| crystal | space group | system | theory | remark | result |
|---|---|---|---|---|---|
| Nb5B6 | Cmmm | uniaxial [010] strain of +1.5% | CHGNet 0.3.0 (machine-learned potential) | - | strain energy per atom 1.266 meV per atom; longitudinal stress in uniaxial tension (+) or compression (−) 2.361 GPa |
| YCoIn5 | P4/mmm | uniaxial [001] strain of +0.8% | PET-OMat-S (machine-learned potential) | - | strain energy per atom 0.369 meV per atom; longitudinal stress in uniaxial tension (+) or compression (−) 0.658 GPa |
| Sr6Ca6SnSi5 | P-6 | (0001)-plane biaxial strain: +0.75% | DFT-PBEsol | - | strain energy per atom 0.721 meV per atom; average in-plane stress (σ_xx + σ_yy)/2 (tensile > 0) 0.559 GPa |
| In6AlP5Sb2 | R3m | +2.4% biaxial strain in the (0001) plane, other dimensions held | DFT (r2SCAN) | - | strain energy per atom 13.32 meV per atom; average in-plane stress (σ_xx + σ_yy)/2 (tensile > 0) 3.094 GPa |
| Ge2SeTe | Cm | +3% biaxial strain in the (001) plane | DFT (r2SCAN) | - | strain energy per atom 6.746 meV per atom; average in-plane stress (σ_xx + σ_yy)/2 (tensile > 0) 1.409 GPa |
| Hf3PbO | Cmcm | (010) in-plane biaxial strain of -3%, no out-of-plane cell relaxation | DFT-PBEsol | doubtful | strain energy per atom 32.66 meV per atom |
| La2Te2S | R-3m | (0001)-plane biaxial strain: +3% | MACE-MPA-0+D3(BJ) (machine-learned potential) | - | strain energy per atom 6.124 meV per atom; average in-plane stress (σ_xx + σ_yy)/2 (tensile > 0) 0.863 GPa |
| Ag3CuSe2 | R32 | (11-20)-plane biaxial strain: -1.5% | r2SCAN+SOC | - | strain energy per atom 2.619 meV per atom; average in-plane stress (σ_xx + σ_yy)/2 (tensile > 0) -1.350 GPa |
| Co5Al4 | I4/mmm | (001)-plane biaxial strain: -3% | DFT-PBEsol | - | strain energy per atom 17.32 meV per atom; average in-plane stress (σ_xx + σ_yy)/2 (tensile > 0) -7.588 GPa |
| Co10NiPtAl4 | Imm2 | uniaxial [100] strain of -4.5% | DFT-PBEsol | doubtful | strain energy per atom 18.09 meV per atom |
| Ca2Au2AsSb | P3m1 | +3% biaxial strain in the (0001) plane | DFT (r2SCAN) | doubtful | strain energy per atom 25.06 meV per atom |
| SiN2 | Pa-3 | +2.4% uniaxial strain along [001], other dimensions held | mBEEF | - | strain energy per atom 8.638 meV per atom; longitudinal stress in uniaxial tension (+) or compression (−) 16.42 GPa |